Calculated properties

- C-type yttrium sesquioxide, Si–Si complex (Si_Y–Si_Y), charge +1, spin 1/2, on the Y site with 6 O at a mean 2.28 Å and the Y site with 6 O at a mean 2.28 Å, about C1 symmetry, nucleus: Y with 6 O at 2.25 to 2.81 Å, 3.82 Å from the atom with the most spin: DFT-HSE06 (remark: hardly checked against measurements for such a metal; this charge is never the stable one; the orbital term is left out, and may be large; the isotropic part lacks core polarization) yttrium-89 principal hyperfine coupling closest to zero -59.6 MHz, ⁸⁹Y principal hyperfine coupling constant (intermediate in magnitude) -61.3 MHz, largest-magnitude principal value of the ⁸⁹Y hyperfine tensor -76.2 MHz